Computed values

[PBEsol on r2SCAN geometries] VN (space group No. 187), Cd solute, chemical potentials bounded by the elemental phases or spontaneous vacancy formation, competing compounds not considered (remark: the same calculation in r2SCAN missed its lab check; a structure wasn't relaxed in its final electronic state; this route is in doubt): equilibrium activation energy for diffusion by the V vacancy mechanism, relative to its most stable site (V-rich limit) = 6.97 eV, activation energy for N-vacancy-mediated diffusion at equilibrium under V-rich conditions, referenced to the most stable site = 6.91 eV, activation energy for V-vacancy-mediated diffusion at equilibrium under N-rich conditions, referenced to the most stable site = 4.22 eV, equilibrium activation energy Q for diffusion via N vacancies in the N-rich limit, measured from its lowest-energy site = 15.18 eV
[optB86b-vdW on r2SCAN geometries] V2N (space group No. 162), Fe solute, chemical potentials bounded by the elemental phases or spontaneous vacancy formation, competing compounds not considered (remark: the same calculation in r2SCAN missed its lab check): equilibrium activation energy for diffusion by the V vacancy mechanism, relative to its most stable site (V-rich limit) = 4.93 eV, activation energy for V-vacancy-mediated diffusion at equilibrium under N-rich conditions, referenced to the most stable site = 3.29 eV